a free-standing (100) film of 6 cation layers cut from polar orthorhombic (Pca21) ZrO2, polar axis c, 2×1 cell, bare / r2SCAN+rVV10 (remark: not checked against measurements) / ratio of mid-film to bulk polar displacement along the bulk polar direction: 78 % / magnitude of the in-plane relative cation–anion displacement in the middle of the slab: 0.226 Å / absolute out-of-plane polar displacement of the cations with respect to the anions at mid-film: 0.000 Å
free-standing (010) slab of polar orthorhombic (Pca21) HfO2 with 6 cation layers, polar axis ∥ c, 1 O removed and 1 NH put in instead at each surface of a 26 Å² cell / r2SCAN+rVV10 (remark: not checked against measurements) / ratio of mid-film to bulk polar displacement along the bulk polar direction: 90 % / magnitude of the in-plane relative cation–anion displacement in the middle of the slab: 0.266 Å / absolute out-of-plane polar displacement of the cations with respect to the anions at mid-film: 0.000 Å